[r2SCAN+rVV10] bare Cu2O(111), surface Cu atom (bonded to 2 O, and to Cl of the adsorbate; level with the adsorbate-free surface's top heavy atom) beside reacted Si2Cl6 (split into Cl4Si2 (on Cu and O) and 2 × Cl (on Cu)), coverage 0.81 per nm² (remark: another termination may be more stable; the surface is metastable, as it has a lower form; other products may be lower): shortest Cu–O bond length = 1.89 Å, largest bonded Cu–O distance = 1.96 Å, distance from surface Cu to the bonded Cl atom of the adsorbate = 2.49 Å